Calculated properties

formula & symmetry & system & functional & remark & result \\
\hline
Si2Cl6 on Co/Si-terminated CoSi(100) with preadsorbed acac (2.6 nm⁻²) & - & 1.56 nm² cell, acac: acetylacetonate & rev-vdW-DF2 & this method missed its lab check on clean surfaces; an adsorbed state may be short-lived; the clean surface's cell may differ in width; it binds differently on the clean surface & change in adsorption energy from the clean surface (positive if weaker) 1.21 eV \\
molybdenum monophosphide & P-6m2 & isolated 1.13 nm thick (11-20) slab, 7 layers of atoms, upper face decorated with ordered fluorine adatoms (5.6 nm⁻²), J ∥ [1-100], T = 300 K & PBEsol + non-self-consistent spin-orbit coupling on rescaled r2SCAN geometries & not checked against measurements; functionals differ widely on its moments & ballistic conductance per width (Fermi level shifted by -0.2 eV) 3.88 G₀/nm; ballistic conductance per width (Fermi level shifted by -0.1 eV) 2.78 G₀/nm; ballistic conductance per width (Fermi level shifted by +0.1 eV) 3.64 G₀/nm; ballistic conductance per width (Fermi level shifted by +0.2 eV) 3.22 G₀/nm \\
LaAlO3 (amorphous) & - & reaction Al-O + HF → Al-F + H-O of one molecule with one Al-O bond, at one 1.78 Å bond chosen for a low-energy saddle point, where the Al under attack has 4 O neighbours and the leaving O has 3 Al and 1 La, its other bonds lying at 91°, 92° and 175° to this one & rev-vdW-DF2 on r2SCAN+rVV10 geometries & the same calculation in r2SCAN+rVV10 missed its lab check on reaction energies; a learned potential made the glass; other bonds change too; the search is unsure in glasses with a metal; the molecule falls apart with no barrier; the attacked bond doesn't fully break & reaction energy (from the free gas and the empty glass, negative if favourable) -1.34 eV \\
a-Al2O3/a-InGaZnO4 stack & - & O atom (bonded to 1 H at 0.96 Å, 1 Zn at 1.96 Å and 2 In at 2.20 to 2.36 Å; bonded to the added H; 3.1 Å into the amorphous InGaZnO4 from the interface) at an O vacancy with added H (charge +3; 2.1 Å into the amorphous InGaZnO4 from the interface) in a stack & HSE06 ΔSCF & atoms' shifts narrowly missed their lab check; one small model of the interface; includes a wider rearrangement of the stack; an unsure alignment; atoms move off their sites; the passivant doesn't stay bonded at the defect & core-level O 1s binding-energy shift (relative to the same atom without the defect) 2.49 eV \\
ZB indium monophosphide & - & N_i center & DFT-HSE06 & a lower state may be missing; this method missed its lab check & transition level above valence band (+1/0) 0.47 eV \\
nickel monosilicide & Pnma & randomly distributed substitutional W on Ni sites, 6.2 defects per 100 lattice sites, i.e. 12% of the Ni sublattice & LDA on PBEsol geometries & a cell changed shape, which a film might not allow & density of states at the Fermi level 0.34 states/(eV atom) \\
Si dangling bond with three N back-bonds plus an added O atom near the interface between Si3N4 and the polar faces of GaN & - & 1.0 Å deep in a-Si3N4 on N-face GaN (000-1), interface 2 & DFT-HSE06 & one site in one model; the site was built around H, so may be tight; a lower structure may be missing; the passivant also bonds to other atoms; not checked against measurements & binding energy (positive if bound) relative to a free O atom (charge 0 before and after) 5.24 eV; binding energy (positive if bound) relative to a free O atom (charge -1 before and after) 7.81 eV; binding energy (positive if bound) relative to a free O atom (Fermi level at the CBM of GaN) 7.78 eV \\
(2×1)-reconstructed Si(100) surface with one Si–NH2 and one Si–H per dimer, all Si–NH2 on the same side of the row & - & Cl atom (bonded to Si; Cl-Si 2.13 Å) of intact adsorbed SiCl4, at a coverage of 0.85/nm² & r2SCAN ΔSCF on r2SCAN+rVV10 geometries & its lab check passed, but had no case like this & core-level Cl 2p3/2 binding energy (from the vacuum level of the adsorbate-free surface, calibrated to one measured line) 203.16 eV \\